Relaxed structures from a DFT study of Pt on Al's site at the 1/2⟨110⟩ 60° dislocation in Al (Fm-3m)

They can include metastable forms and reference structures, such as a clean host or a free molecule. Learned potentials proposed many of the starting structures, and made any amorphous part.

The defect in the dipole's cell (Al629Pt), relaxed in PBEsol with the first 423 atoms held:
630
Lattice="43.3893 0 -0.7098 1.2841 27.7781 0.7352 0 0 8.5178" pbc="T T T"
Al 42.283 10.453 -0.291
Al 39.009 12.646 -0.262
Al 27.617 3.15 -0.191
Al 22.583 3.271 -0.233
Al 24.313 5.518 -0.17
Al 40.767 8.048 -0.192
Al 37.442 10.248 -0.186
Al 36.067 0.99 -0.058
Al 32.639 3.179 -0.118
Al 37.671 3.33 -0.068
Al 29.294 5.449 -0.14
Al 34.268 5.519 -0.109
Al 39.254 5.678 -0.104
Al 26.018 7.792 -0.125
Al 30.944 7.769 -0.119
Al 21.109 7.94 -0.125
Al 35.867 7.873 -0.133
Al 41.154 1.187 -0.003
Al 42.734 3.523 -0.03
Al 2.209 8.272 0.344
Al 3.698 10.674 0.251
Al 0.896 5.864 0.652
Al 2.873 1.386 0.794
Al 4.491 3.717 0.83
Al 39.265 24.295 0.781
Al 44.328 24.488 0.819
Al 40.845 26.63 0.753
Al 41.233 19.77 0.943
Al 42.745 22.14 0.854
Al 8.019 1.49 0.991
Al 42.991 15.171 1.014
Al 39.718 17.365 1.043
Al 18.273 1.177 1.109
Al 13.153 1.408 1.09
Al 9.747 3.768 1.118
Al 6.125 5.994 1.135
Al 41.42 12.756 1.096
Al 38.171 14.949 1.142
Al 25.104 3.194 1.203
Al 20.053 3.373 1.179
Al 14.944 3.61 1.175
Al 21.814 5.596 1.242
Al 43.195 8.152 1.166
Al 39.868 10.345 1.187
Al 36.594 12.546 1.214
Al 33.527 0.907 1.316
Al 30.129 3.143 1.265
Al 35.153 3.246 1.332
Al 26.805 5.466 1.262
Al 31.78 5.468 1.298
Al 36.758 5.592 1.316
Al 16.768 5.804 1.251
Al 41.759 5.77 1.322
Al 11.492 6.012 1.274
Al 28.48 7.762 1.299
Al 33.406 7.808 1.298
Al 23.559 7.853 1.292
Al 18.676 8.045 1.302
Al 38.322 7.954 1.264
Al 13.914 8.303 1.338
Al 35.008 10.167 1.269
Al 38.609 1.086 1.392
Al 40.196 3.424 1.367
Al 9.278 8.399 1.398
Al 15.6 10.571 1.396
Al 17.28 12.84 1.433
Al 10.841 10.766 1.463
Al 12.485 13.056 1.479
Al 14.131 15.335 1.505
Al 9.285 15.421 1.545
Al 15.8 17.611 1.541
Al 2.543 26.828 1.519
Al 4.59 8.361 1.597
Al 6.091 10.733 1.584
Al 7.673 13.087 1.55
Al 4.438 15.35 1.617
Al 1.169 17.57 1.647
Al 6.042 17.709 1.586
Al 10.927 17.733 1.557
Al 2.744 19.945 1.594
Al 12.593 20.028 1.586
Al 7.667 20.05 1.58
Al 4.342 22.299 1.57
Al 14.298 22.302 1.631
Al 9.317 22.37 1.6
Al 5.97 24.639 1.578
Al 7.621 26.969 1.622
Al 2.851 12.971 1.67
Al 16.026 24.549 1.694
Al 10.992 24.67 1.651
Al 12.698 26.944 1.728
Al 1.298 10.569 1.763
Al 17.784 26.762 1.766
Al 1.9 3.621 2.147
Al 38.295 26.529 2.14
Al 0.314 1.288 2.159
Al 3.465 5.945 2.217
Al 41.802 24.394 2.223
Al 43.389 26.731 2.198
Al 5.437 1.463 2.298
Al 43.678 19.864 2.326
Al 40.24 22.048 2.268
Al 7.12 3.751 2.441
Al 43.83 12.869 2.449
Al 42.132 17.473 2.403
Al 38.805 19.665 2.425
Al 15.714 1.298 2.523
Al 10.59 1.477 2.476
Al 42.283 10.453 2.548
Al 40.58 15.061 2.495
Al 27.617 3.15 2.649
Al 22.583 3.271 2.606
Al 17.508 3.488 2.596
Al 12.357 3.721 2.583
Al 40.767 8.048 2.648
Al 39.009 12.646 2.577
Al 32.639 3.179 2.722
Al 29.294 5.449 2.7
Al 24.312 5.518 2.669
Al 34.268 5.519 2.73
Al 19.304 5.694 2.663
Al 39.254 5.678 2.736
Al 14.176 5.92 2.684
Al 8.78 6.023 2.666
Al 26.018 7.792 2.714
Al 30.943 7.769 2.72
Al 21.109 7.94 2.714
Al 35.867 7.873 2.706
Al 16.274 8.166 2.736
Al 37.442 10.248 2.653
Al 36.067 0.99 2.781
Al 41.154 1.187 2.837
Al 37.671 3.33 2.771
Al 42.734 3.523 2.809
Al 11.592 8.408 2.785
Al 17.988 10.436 2.791
Al 13.221 10.698 2.846
Al 6.946 8.365 2.88
Al 8.466 10.761 2.934
Al 14.886 12.964 2.875
Al 10.078 13.096 2.929
Al 11.711 15.399 2.942
Al 5.264 13.044 3.023
Al 6.861 15.402 2.995
Al 3.602 17.651 3.031
Al 8.484 17.739 2.988
Al 13.367 17.689 2.969
Al 5.204 20.01 3.003
Al 15.051 19.967 3.008
Al 10.131 20.057 3.002
Al 1.852 22.226 2.984
Al 6.83 22.35 3.002
Al 11.806 22.353 3.037
Al 3.457 24.572 2.968
Al 8.481 24.676 3.034
Al 5.082 26.911 2.983
Al 3.698 10.674 3.091
Al 2.017 15.271 3.087
Al 13.506 24.626 3.097
Al 10.161 26.978 3.105
Al 2.209 8.272 3.184
Al 15.237 26.868 3.173
Al 0.896 5.864 3.491
Al 2.873 1.386 3.633
Al 39.265 24.295 3.62
Al 40.845 26.63 3.592
Al 4.491 3.717 3.669
Al 42.745 22.14 3.694
Al 44.328 24.488 3.658
Al 8.019 1.49 3.83
Al 41.233 19.77 3.782
Al 18.273 1.177 3.948
Al 13.153 1.408 3.929
Al 41.42 12.756 3.935
Al 42.991 15.171 3.853
Al 39.718 17.365 3.882
Al 25.104 3.194 4.042
Al 20.053 3.373 4.018
Al 14.944 3.61 4.014
Al 9.747 3.768 3.958
Al 6.125 5.994 3.974
Al 43.195 8.152 4.005
Al 39.868 10.345 4.027
Al 38.171 14.949 3.981
Al 30.129 3.143 4.105
Al 26.805 5.466 4.102
Al 31.78 5.468 4.137
Al 21.814 5.596 4.082
Al 16.768 5.804 4.09
Al 11.492 6.012 4.114
Al 28.48 7.762 4.138
Al 33.406 7.808 4.137
Al 23.559 7.853 4.131
Al 18.676 8.045 4.142
Al 38.322 7.954 4.104
Al 35.008 10.167 4.108
Al 36.594 12.546 4.053
Al 33.527 0.907 4.155
Al 38.609 1.086 4.231
Al 35.153 3.246 4.171
Al 40.196 3.424 4.206
Al 36.758 5.592 4.155
Al 41.759 5.77 4.161
Al 13.914 8.303 4.177
Al 9.278 8.399 4.238
Al 15.6 10.571 4.235
Al 10.841 10.766 4.302
Al 17.28 12.84 4.272
Al 12.485 13.056 4.318
Al 14.131 15.335 4.344
Al 4.59 8.361 4.436
Al 6.091 10.733 4.423
Al 7.673 13.087 4.389
Al 9.285 15.421 4.384
Al 15.8 17.611 4.38
Al 6.042 17.709 4.425
Al 10.927 17.733 4.397
Al 2.744 19.945 4.433
Al 12.593 20.028 4.425
Al 7.667 20.05 4.419
Al 4.342 22.299 4.409
Al 9.317 22.37 4.44
Al 5.97 24.639 4.417
Al 2.543 26.828 4.358
Al 2.851 12.971 4.509
Al 4.438 15.35 4.456
Al 1.169 17.57 4.487
Al 14.298 22.302 4.47
Al 16.026 24.549 4.533
Al 10.992 24.67 4.49
Al 7.621 26.969 4.461
Al 1.298 10.569 4.602
Al 17.784 26.762 4.605
Al 12.698 26.944 4.567
Al 0.314 1.288 4.998
Al 1.9 3.621 4.986
Al 38.295 26.529 4.98
Al 43.389 26.731 5.037
Al 5.437 1.463 5.137
Al 3.465 5.945 5.056
Al 40.24 22.048 5.107
Al 41.802 24.394 5.062
Al 42.132 17.473 5.243
Al 43.678 19.864 5.165
Al 10.59 1.477 5.316
Al 7.12 3.751 5.281
Al 43.83 12.869 5.289
Al 40.58 15.061 5.334
Al 38.805 19.665 5.265
Al 15.714 1.298 5.362
Al 22.583 3.271 5.445
Al 17.508 3.488 5.436
Al 12.357 3.721 5.422
Al 42.283 10.453 5.387
Al 39.009 12.646 5.417
Al 27.617 3.15 5.488
Al 29.294 5.449 5.539
Al 24.312 5.518 5.508
Al 19.304 5.694 5.502
Al 14.176 5.92 5.523
Al 8.78 6.023 5.506
Al 35.867 7.873 5.545
Al 40.767 8.048 5.487
Al 37.442 10.248 5.493
Al 36.067 0.99 5.62
Al 32.639 3.179 5.561
Al 37.671 3.33 5.61
Al 42.734 3.523 5.648
Al 34.268 5.519 5.57
Al 39.254 5.678 5.575
Al 26.018 7.792 5.553
Al 30.944 7.769 5.56
Al 21.109 7.94 5.553
Al 16.274 8.166 5.576
Al 11.592 8.408 5.624
Al 17.988 10.436 5.63
Al 41.154 1.187 5.676
Al 6.946 8.365 5.72
Al 13.221 10.698 5.685
Al 14.886 12.964 5.714
Al 8.466 10.761 5.773
Al 10.078 13.096 5.768
Al 6.861 15.402 5.835
Al 11.711 15.399 5.781
Al 8.484 17.739 5.827
Al 13.367 17.689 5.809
Al 5.204 20.01 5.842
Al 15.051 19.967 5.847
Al 10.131 20.057 5.841
Al 1.852 22.226 5.823
Al 6.83 22.35 5.841
Al 3.457 24.572 5.807
Al 5.082 26.911 5.823
Al 3.698 10.674 5.93
Al 5.264 13.044 5.863
Al 2.017 15.271 5.926
Al 3.602 17.651 5.871
Al 11.806 22.353 5.877
Al 13.506 24.626 5.936
Al 8.481 24.676 5.873
Al 10.161 26.978 5.945
Al 2.209 8.272 6.023
Al 15.237 26.868 6.012
Al 0.896 5.864 6.33
Al 40.845 26.63 6.432
Al 2.873 1.386 6.472
Al 4.491 3.717 6.508
Al 42.745 22.14 6.533
Al 39.265 24.295 6.459
Al 44.328 24.488 6.497
Al 41.233 19.77 6.622
Al 8.019 1.49 6.669
Al 42.991 15.171 6.692
Al 39.718 17.365 6.722
Al 18.273 1.177 6.787
Al 13.153 1.408 6.769
Al 9.747 3.768 6.797
Al 6.125 5.994 6.814
Al 43.195 8.152 6.845
Al 41.42 12.756 6.775
Al 38.171 14.949 6.82
Al 30.129 3.143 6.944
Al 25.104 3.194 6.882
Al 20.053 3.373 6.858
Al 14.944 3.61 6.853
Al 26.805 5.466 6.941
Al 21.814 5.596 6.921
Al 16.768 5.804 6.929
Al 38.322 7.954 6.943
Al 35.008 10.167 6.948
Al 39.868 10.345 6.866
Al 36.594 12.546 6.893
Al 33.527 0.907 6.995
Al 35.153 3.246 7.01
Al 40.196 3.424 7.046
Al 31.78 5.468 6.976
Al 36.758 5.592 6.995
Al 41.759 5.77 7
Al 11.493 6.012 6.953
Al 28.48 7.762 6.977
Al 33.406 7.808 6.976
Al 23.559 7.853 6.971
Al 18.676 8.045 6.981
Al 13.914 8.303 7.016
Al 38.609 1.086 7.071
Al 9.278 8.399 7.077
Al 15.6 10.571 7.074
Al 10.841 10.766 7.142
Al 17.28 12.84 7.112
Al 7.673 13.087 7.228
Al 12.485 13.056 7.157
Al 14.131 15.335 7.183
Al 9.285 15.421 7.223
Al 15.8 17.611 7.219
Al 10.927 17.733 7.236
Al 4.342 22.299 7.248
Al 2.543 26.828 7.197
Al 4.59 8.361 7.275
Al 6.091 10.733 7.262
Al 2.851 12.971 7.348
Al 4.438 15.35 7.295
Al 1.169 17.57 7.326
Al 6.042 17.709 7.265
Al 2.744 19.945 7.273
Al 12.593 20.028 7.264
Al 7.667 20.05 7.258
Al 14.298 22.302 7.31
Al 9.317 22.37 7.279
Al 5.97 24.639 7.256
Al 10.992 24.67 7.33
Al 7.621 26.969 7.301
Al 1.298 10.569 7.442
Al 16.026 24.549 7.372
Al 17.784 26.762 7.445
Al 12.698 26.944 7.406
Al 0.314 1.288 7.838
Al 1.9 3.621 7.826
Al 38.295 26.529 7.819
Al 3.465 5.945 7.895
Al 40.24 22.048 7.947
Al 41.802 24.394 7.901
Al 43.389 26.731 7.876
Al 5.437 1.463 7.977
Al 43.678 19.864 8.005
Al 7.12 3.751 8.12
Al 43.83 12.869 8.128
Al 42.132 17.473 8.082
Al 38.805 19.665 8.104
Al 15.714 1.298 8.202
Al 10.59 1.477 8.155
Al 40.58 15.061 8.174
Al 17.508 3.488 8.275
Al 12.357 3.721 8.262
Al 19.304 5.694 8.341
Al 8.78 6.023 8.345
Al 14.176 5.92 8.362
Al 16.274 8.166 8.415
Al 11.592 8.408 8.464
Al 17.988 10.436 8.47
Al 13.221 10.698 8.524
Al 6.946 8.365 8.559
Al 8.466 10.761 8.613
Al 14.886 12.964 8.553
Al 10.078 13.096 8.607
Al 11.711 15.399 8.621
Al 13.367 17.689 8.648
Al 3.457 24.572 8.647
Al 5.264 13.044 8.702
Al 6.861 15.402 8.674
Al 3.602 17.651 8.71
Al 8.484 17.739 8.667
Al 5.204 20.01 8.681
Al 15.051 19.967 8.687
Al 10.131 20.057 8.68
Al 1.852 22.226 8.663
Al 6.83 22.35 8.681
Al 11.806 22.353 8.716
Al 8.481 24.676 8.713
Al 5.082 26.911 8.662
Al 2.017 15.271 8.766
Al 13.506 24.626 8.776
Al 10.161 26.978 8.784
Al 15.237 26.868 8.852
Al 25.914 0.873 -0.265
Al 20.827 1.06 -0.305
Al 30.982 0.848 -0.157
Al 34.174 12.468 -0.157
Al 27.683 10.084 -0.099
Al 32.569 10.109 -0.125
Al 22.812 10.215 -0.081
Al 29.326 12.393 -0.088
Al 30.946 14.727 -0.091
Al 24.487 12.49 -0.045
Al 26.135 14.79 -0.024
Al 28.836 24.016 0.336
Al 23.654 24.22 0.293
Al 32.496 21.826 0.362
Al 25.464 26.4 0.373
Al 30.575 26.316 0.481
Al 34.115 24.104 0.644
Al 35.736 26.433 0.67
Al 37.714 21.955 0.811
Al 23.379 0.947 1.129
Al 36.397 19.549 1.113
Al 28.446 0.837 1.2
Al 34.911 17.149 1.209
Al 25.243 10.131 1.331
Al 30.126 10.081 1.312
Al 31.749 12.418 1.305
Al 33.35 14.775 1.275
Al 30.131 17.078 1.339
Al 20.392 10.317 1.352
Al 26.901 12.418 1.353
Al 22.073 12.592 1.391
Al 28.541 14.714 1.364
Al 23.728 14.861 1.424
Al 31.642 19.453 1.409
Al 18.942 15.117 1.469
Al 25.385 17.109 1.466
Al 20.632 17.395 1.507
Al 27.026 19.349 1.496
Al 22.365 19.671 1.557
Al 17.507 19.88 1.586
Al 29.795 21.772 1.626
Al 24.443 21.89 1.607
Al 19.299 22.126 1.641
Al 26.254 24.074 1.725
Al 21.097 24.338 1.705
Al 28.016 26.331 1.827
Al 22.898 26.525 1.779
Al 31.473 24.052 1.88
Al 33.163 26.352 2.012
Al 35.145 21.874 2.097
Al 36.708 24.198 2.156
Al 20.828 1.06 2.534
Al 37.312 17.25 2.537
Al 25.912 0.868 2.574
Al 35.761 14.848 2.628
Al 30.984 0.846 2.682
Al 27.684 10.088 2.742
Al 32.569 10.11 2.714
Al 34.175 12.468 2.681
Al 30.942 14.741 2.745
Al 32.512 17.085 2.708
Al 34.006 19.458 2.696
Al 22.81 10.21 2.759
Al 29.326 12.398 2.752
Al 24.482 12.487 2.794
Al 19.674 12.713 2.831
Al 26.134 14.756 2.821
Al 27.775 17.036 2.831
Al 21.336 14.992 2.869
Al 16.544 15.237 2.908
Al 23.014 17.265 2.906
Al 18.227 17.511 2.948
Al 29.312 19.409 2.9
Al 24.73 19.522 2.963
Al 19.951 19.779 2.996
Al 27.086 21.743 3.024
Al 21.839 22.024 3.051
Al 16.794 22.224 3.058
Al 23.665 24.208 3.126
Al 18.554 24.449 3.122
Al 32.48 21.823 3.197
Al 28.833 24.021 3.176
Al 25.463 26.395 3.217
Al 20.336 26.647 3.192
Al 30.578 26.311 3.321
Al 34.114 24.101 3.483
Al 35.731 26.431 3.508
Al 37.715 21.953 3.65
Al 28.446 0.835 4.039
Al 23.378 0.946 3.97
Al 34.911 17.146 4.043
Al 36.397 19.546 3.952
Al 31.75 12.418 4.14
Al 33.349 14.775 4.114
Al 25.243 10.129 4.169
Al 30.125 10.079 4.151
Al 20.392 10.317 4.192
Al 26.902 12.415 4.197
Al 22.072 12.591 4.232
Al 28.543 14.709 4.209
Al 30.132 17.069 4.21
Al 23.726 14.858 4.267
Al 18.943 15.117 4.308
Al 25.389 17.104 4.28
Al 31.651 19.449 4.257
Al 20.632 17.395 4.352
Al 27.025 19.353 4.36
Al 22.358 19.672 4.409
Al 17.507 19.88 4.425
Al 29.788 21.773 4.475
Al 24.426 21.9 4.462
Al 19.302 22.125 4.475
Al 21.095 24.341 4.541
Al 26.256 24.067 4.573
Al 22.898 26.527 4.613
Al 31.467 24.042 4.723
Al 28.017 26.327 4.669
Al 35.154 21.872 4.932
Al 33.161 26.35 4.85
Al 36.713 24.198 4.995
Al 25.915 0.871 5.416
Al 20.828 1.06 5.374
Al 37.313 17.25 5.375
Al 30.98 0.843 5.52
Al 34.174 12.468 5.521
Al 35.762 14.849 5.468
Al 32.526 17.081 5.548
Al 34.017 19.453 5.535
Al 27.682 10.083 5.582
Al 32.57 10.109 5.553
Al 22.813 10.213 5.599
Al 29.325 12.391 5.594
Al 24.487 12.487 5.633
Al 30.945 14.727 5.588
Al 19.676 12.717 5.671
Al 26.134 14.78 5.664
Al 21.339 14.999 5.708
Al 16.542 15.235 5.746
Al 27.781 17.052 5.687
Al 23.042 17.282 5.746
Al 18.223 17.509 5.788
Al 29.3 19.44 5.779
Al 24.755 19.566 5.827
Al 19.946 19.778 5.839
Al 27.068 21.696 5.899
Al 21.811 22.032 5.887
Al 16.794 22.224 5.897
Al 32.53 21.824 6.031
Al 28.823 24.003 6.022
Al 23.648 24.228 5.96
Al 18.553 24.449 5.961
Al 20.335 26.649 6.031
Al 25.468 26.395 6.059
Al 30.569 26.309 6.155
Al 34.127 24.109 6.319
Al 35.74 26.435 6.347
Al 37.715 21.956 6.491
Al 23.377 0.95 6.809
Al 36.401 19.549 6.792
Al 28.443 0.834 6.879
Al 34.913 17.147 6.887
Al 25.244 10.13 7.007
Al 30.128 10.076 6.99
Al 20.392 10.318 7.031
Al 26.902 12.428 7.035
Al 31.75 12.417 6.982
Al 33.354 14.773 6.955
Al 30.173 17.037 7.035
Al 22.075 12.597 7.071
Al 28.536 14.732 7.05
Al 23.73 14.864 7.104
Al 18.943 15.12 7.147
Al 25.406 17.152 7.13
Pt 27.03 19.305 7.147
Al 31.643 19.448 7.092
Al 20.645 17.398 7.189
Al 22.377 19.679 7.243
Al 17.504 19.881 7.265
Al 29.942 21.831 7.317
Al 24.327 21.937 7.302
Al 19.299 22.127 7.318
Al 26.25 24.032 7.402
Al 21.089 24.345 7.382
Al 28.009 26.318 7.507
Al 22.897 26.526 7.455
Al 31.52 24.086 7.564
Al 33.179 26.365 7.691
Al 35.143 21.874 7.773
Al 36.707 24.198 7.835
Al 37.313 17.25 8.214
Al 35.763 14.85 8.308
Al 32.527 17.082 8.391
Al 34.01 19.459 8.374
Al 19.675 12.717 8.51
Al 21.338 14.999 8.546
Al 27.776 17.071 8.493
Al 29.287 19.463 8.533
Al 16.542 15.235 8.586
Al 23.041 17.281 8.581
Al 18.223 17.508 8.624
Al 24.772 19.552 8.602
Al 19.947 19.777 8.674
Al 27.075 21.701 8.662
Al 21.813 22.03 8.735
Al 16.794 22.224 8.737
Al 18.554 24.448 8.801
Al 20.336 26.648 8.871
